DFT results

At the r2SCAN meta-GGA level, MgCuAuGa (F-43m) shows a bulk modulus B of 106 GPa.

At the r2SCAN meta-GGA level, CaSnF₆ (R-3) shows a bulk modulus B of 7 GPa.

According to r2SCAN meta-GGA, beta-Ba₂TiO₄ has a bulk modulus B of 70 GPa.

According to r2SCAN meta-GGA, LaTiGe₃ (P6₃/mmc) has a bulk modulus B of 97 GPa.

At the r2SCAN meta-GGA level, AgAlSe₂ (P3m1) shows a bulk modulus B of 70 GPa.

According to r2SCAN meta-GGA, Sc₃Cu₂Zn (P4/mmm) has a bulk modulus B of 91 GPa.

At the r2SCAN meta-GGA level, AuF₄ (Fdd2) shows a bulk modulus B of 30 GPa.

According to r2SCAN meta-GGA, Heusler ScNi₂Al has a bulk modulus B of 145 GPa.